DFT results

MnTi3N4 [R-3m]; r2SCAN; formation energy per atom -1.58 eV atom⁻¹
MnUSnO6 [P312]; r2SCAN+U; formation energy per atom -2.48 eV atom⁻¹
FeSbO4 [P-421m]; r2SCAN+U; formation energy per atom -1.70 eV atom⁻¹
NbVF6 [P63/mmc]; r2SCAN+U; formation energy per atom -3.11 eV atom⁻¹
Fe2Co2N [P4/mmm]; r2SCAN; formation energy per atom -0.01 eV atom⁻¹
RaBr2 [Fm-3m]; r2SCAN+rVV10; formation energy per atom -2.49 eV atom⁻¹
ordered Rb0.5Na0.5InTe2 [R-3m]; r2SCAN+rVV10; formation energy per atom -0.73 eV atom⁻¹
Ca2RhOsO6 [P21/c]; r2SCAN; formation energy per atom -2.02 eV atom⁻¹
Ca(OH)2·5H2O [P1]; r2SCAN+D3; formation energy per atom -1.29 eV atom⁻¹
BaGa2SiSe6 [P1]; PBE; formation energy per atom -0.90 eV atom⁻¹
Cr3NbO8 [P2]; r2SCAN+U; formation energy per atom -2.37 eV atom⁻¹
La3URu4 [I-43m]; PBE; formation energy per atom -0.04 eV atom⁻¹
Mn5Se2S3 [R3m]; HSE06; formation energy per atom -1.15 eV atom⁻¹
Nb2N3 [Pnma]; r2SCAN; formation energy per atom -1.07 eV atom⁻¹
LiGdO2 [Pnma]; r2SCAN; formation energy per atom -3.06 eV atom⁻¹
CrRuBr6 [P-62m]; r2SCAN+U+rVV10; formation energy per atom -0.68 eV atom⁻¹
Na2C2O4(CO3) [P-1]; r2SCAN; formation energy per atom -1.59 eV atom⁻¹
Mn3CoNi2Sb3 [P3m1]; r2SCAN; formation energy per atom -0.30 eV atom⁻¹
Ba2CuSnO5 [P4/mmm]; r2SCAN+rVV10; formation energy per atom -2.23 eV atom⁻¹
CsCl-type ZrRh; r2SCAN; formation energy per atom -0.79 eV atom⁻¹
AgGaP2S6 [P-31c]; r2SCAN+rVV10; formation energy per atom -0.40 eV atom⁻¹
Ba2CaHgO4 [P4/mmm]; r2SCAN; formation energy per atom -2.25 eV atom⁻¹
K3TaSe4 [I-43m]; r2SCAN; formation energy per atom -1.32 eV atom⁻¹
CaMgAu [Pnma]; PBE; formation energy per atom -0.67 eV atom⁻¹
Be4MoO3N2 [Pmn21]; r2SCAN; formation energy per atom -2.07 eV atom⁻¹
NaCo3O6·2H2O [C2/m]; r2SCAN+U; formation energy per atom -1.09 eV atom⁻¹
NaCrH4 [Cm]; r2SCAN; formation energy per atom -0.10 eV atom⁻¹
TiNiBe4 [Cmmm]; r2SCAN; formation energy per atom -0.28 eV atom⁻¹
SrPt(CN)2 [R-3m]; r2SCAN; formation energy per atom -0.35 eV atom⁻¹
LaPd2Al2 [P4/nmm]; PBEsol; formation energy per atom -0.85 eV atom⁻¹
Co4Mn5S8Cl2 [P-4m2]; r2SCAN+rVV10; formation energy per atom -0.88 eV atom⁻¹
LiAgAl2S4 [Pmn21]; r2SCAN; formation energy per atom -1.19 eV atom⁻¹